Computed values

According to DFT-r2SCAN, Hg₅Cu in P4/mmm has a density of states within about 0.2 eV of the Fermi level of 0.316 states/eV per atom. According to DFT-HSE06, CaZn3Al4 in P4/mmm has a calculated band gap of 0.0 eV.